- gas-phase dissociation ZrCl3(NHMe)⁺ → ZrCl2(NHMe) + Cl⁺: ωB97M-V//ωB97X-D3(BJ) (remark: not checked against measurements) energy change on dissociation at 0 K 8.96 eV
- interstitial N at the coincidence interface of C54 TiSi2(001) with two sheets of graphene, one solute atom per 0.59 nm², matched at 1:4 surface cells, rotated by 0.1°, graphene strained by -2.8% and -3.4%, with a the shortest axis and c the longest: r2SCAN+rVV10 (remark: not checked against measurements; an idealized interface, with no sites tried inside the graphene; may not be fully relaxed) free-surface segregation energy from an interstitial site in bulk TiSi2 (negative if bound) (solute on the graphene fracture surface) 3.88 eV